First-principles data

With r2SCAN+rVV10, we obtain for Mo(CO)6 adsorbed on a full inhibitor layer of octylphosphonic acid (bound by OctPO3H2 → PC8H18O3* + ½ H2; 5.9 per nm²), less one molecule per cell, on clean Mo(110) (1.54 nm² cell) (remark: not checked against measurements; the reference layer relaxed to a lower form) an adsorption energy of the intact molecule, negative when bound of -0.59 eV.

With optB88-vdW//r2SCAN+rVV10, we obtain for RuO4 adsorbed on a full inhibitor layer of 1-hexyne (bound by BuCCH → C6H9* + ½ H2; 5.6 per nm²), less one molecule per cell, on clean (100) surface of TiN (1.78 nm² cell) (remark: not checked against measurements; its electronic state is in doubt; the adsorbed precursor is ionized, so this holds only at about one per cell) an adsorption energy of the intact molecule, negative when bound of -1.05 eV.

With r2SCAN+rVV10, we obtain for H2O adsorbed on a full inhibitor layer of trimethoxy(phenyl)silane (bound by SiPh(OMe)3 + H* → SiC8H11O2* + CH4O; 2.5 per nm²) on OH-terminated amorphous HfO2 (6.7 OH nm⁻²) (1.19 nm² cell) (remark: this method missed its lab check on layers' densities and losses; one patch of a glass that a learned potential made) an adsorption energy of the intact molecule, negative when bound of -0.80 eV.

With optB88-vdW//r2SCAN+rVV10, we obtain for tetrakis(dimethylamido)zirconium adsorbed on a full inhibitor layer of butanethiol (bound by BuSH → C4H9S* + ½ H2; 6.1 per nm²) on clean W(110) (1.48 nm² cell) (remark: not checked against measurements) an adsorption energy of the intact molecule, negative when bound of -0.68 eV.

With ωB97M-V//r2SCAN+rVV10, we obtain for HfCl4 adsorbed on a full inhibitor layer of (dimethylamino)trimethylsilane (bound by SiMe3(NMe2) + H* → SiC3H9* + C2H7N; 2.5 per nm²) on α-cristobalite SiO2(101) with 4.9 single silanols per nm² (1.63 nm² cell) (remark: not checked against measurements) an adsorption energy of the intact molecule, negative when bound of -0.42 eV.

With optB88-vdW//r2SCAN+rVV10, we obtain for dicarbonyl(cyclopentadienyl)cobalt adsorbed on a full inhibitor layer of acetylacetone (enol) (bound by Hacac → C5H7O2* + ½ H2; 2.7 per nm²) on clean Cu(111) (1.48 nm² cell) (remark: not checked against measurements; the inhibitors move aside, over an unknown barrier) an adsorption energy of the intact molecule, negative when bound of -0.50 eV.

With optB88-vdW//r2SCAN+rVV10, we obtain for tetrakis(dimethylamido)hafnium adsorbed on a full inhibitor layer of (dimethylamino)trimethylsilane (bound by SiMe3(NMe2) → SiC3H9* + C2H6N*; 1.1 per nm²), less one molecule per cell, on Ru(0001)-(2×2)-O (0.25 ML, hcp sites) (1.76 nm² cell) (remark: not checked against measurements) an adsorption energy of the intact molecule, negative when bound of -2.65 eV.

With rev-vdW-DF2//r2SCAN+rVV10, we obtain for H2 adsorbed on Si(100)-(2×1), with one H on each dimer atom, carrying the product of Ru(dmbd)(CO)3 → Ru(dmbd)(CO)2* + CO (1.18 nm² cell) (remark: not checked against measurements) an adsorption energy of the intact molecule, negative when bound of -0.08 eV.